Task: estimate the PBEsol result for Al2Cl5F in I4/mmm.
Answer: energy of formation -1.61 eV/atom

Task: estimate the HSE06@PBE result for the (11-20) surface of Ca2SbCl in P3m1 (6.9 Å film).
Answer: theoretical smallest direct gap 1.697 eV